Computed values

Within LDA, a Te-on-S substitution (Te_S) in SnY4N2S (space group P-6m2, no. 187) (substitution level 1/4) (remark: doubtful: it includes the strain energy of another functional's geometry) is found to have a substitutional energy of 2.79 eV.

Within PBEsol+DMFT, an Ir-on-Fe substitution (Ir_Fe) (next to 8 Fe) in Fe3Si (space group Fm-3m, no. 225) (substitution level 1/24) is found to have a largest screened d-shell local moment in the paramagnetic phase of 2.297 μ_B and a max. instantaneous d moment of 2.577 μ_B.

Within SOGGA11, a Sn-on-In substitution (Sn_In) in Al2GaInSb4 (space group P-42m, no. 111) (substitution level 1/6) is found to have a N(E) within ~0.4 eV of E_F of 0.421 states/eV per atom.

An Er-for-In substitution in cubic indium phosphide (space group F$\bar{4}$3m) (1 out of 16) was studied in r²SCAN (remark: doubtful), where its substitutional energy equals -0.78 eV.

Within LDA, Li substituting for In in wurtzite InN (space group P63mc) (1 in 18) (remark: doubtful: it includes the strain energy of another functional's geometry) is found to have a substitutional energy of 2.67 eV.

A neutral Sn interstitial (Sn_i) in Sn2TaZrS8 (space group P2/m, no. 10) (24-atom simulation cell) was studied in r²SCAN, where its N(E) within ~0.4 eV of E_F equals 0.260 states/eV per atom.

Sn5InNi10 (space group Immm, no. 71) was studied in PBEsol, where its incompressibility equals 158 GPa.

Within r²SCAN, a neutral Al-site vacancy (V_Al) (site 2 of 3) in AlCoRuNb (space group P4mm, no. 99) (supercell size: 48 atoms, reference: pure elements) (remark: not the ground state) is found to have a defect formation energy of 3.95 eV.

SnCdRb2 (space group Cmcm, no. 63) was studied in PET-OMAD-S (machine-learned potential), where its incompressibility equals 13 GPa.

Neutral vanadium on the Ga site in GaMnV (space group I4mm, no. 107) (supercell size: 27 atoms, reference: pure elements) was studied in PET-OMat-S (machine-learned potential), where its defect formation energy equals 0.05 eV.

An Ag-on-Pt substitution (Ag_Pt) (next to 8 Nb and 4 Pt) in Pt3Nb2 (space group C2/m, no. 12) (substitution level 1/21) was studied in r2SCAN+rVV10, where its N(E) within ~0.4 eV of E_F equals 0.598 states/eV per atom.

MoSnO4 (space group I41md, no. 109) was studied in HSE06 (remark: not the ground state), where its highest spin moment of any atom equals 1.306 μ_B.

Within PBEsol, Bi8AuNi3 (space group R-3, no. 148) is found to have a N(E) within ~0.4 eV of E_F of 0.482 states/eV per atom.

A neutral S-site vacancy (V_S) (site 4 of 8) in SnHfS4 (space group P3m1, no. 156) (supercell size: 48 atoms, reference: pure elements) was studied in r2SCAN+D3(BJ), where its defect formation energy equals 2.12 eV.

Within GW (G₀W₀@r2SCAN), the (010) surface plane of SnPbSTe (space group P21/m, no. 11) (slab thickness = 4.3 Å) is found to have a calculated E_g (direct) of 2.552 eV.

Within HSE06, the (10-10) surface plane of TlPdGd (space group P-62m, no. 189) (slab thickness = 20.0 Å) is found to have an electron work function of 3.37 eV.

Within PBEsol, the (11-20) surface of BaVAsO6 (space group P312) (10.0 Å film) is found to have a CBM depth below vacuum of 5.15 eV.

Within HISS, Si substituting for N (site 1 of 3) in Mg3CrN4 (space group Pmn21) (6.25% Si) (remark: doubtful) is found to have a calculated largest spacing between adjacent energy levels near the Fermi level of 1.324 eV.

Within r²SCAN, the (10-10) surface of Mg3RhCu2In3 (space group P-62m) (13.1 Å film) is found to have an electron work function of 4.12 eV.

Within vdW-DF-cx, Hf3Ti4N7 (space group R-3m) is found to have a N(E) within ~0.4 eV of E_F of 0.371 states/eV per atom.

Rb3KGe2I8 (space group Amm2, no. 38) was studied in PET-MAD-S 1.6+D3(BJ) (machine-learned potential), where its ω_max(Γ) of the simulation cell equals 152.6 cm-1.

Within HSE06, a neutral H interstitial in Rb2MnF5 (space group P4/mmm) (32-atom cell, from the pure elements) (remark: doubtful: it includes the strain energy of another functional's geometry) is found to have a defect formation energy of 0.50 eV.

Cu2Pt5NiFe4 (space group I4/mmm, no. 139) was studied in PBEsol, where its E_form equals -0.16 eV/atom.

Within PET-MAD-S 1.6 (machine-learned potential), the (10-11) surface of Sc4Ir2Pt (space group R-3m) (7.7 Å film) is found to have an E_surf of 1.72 J/m2.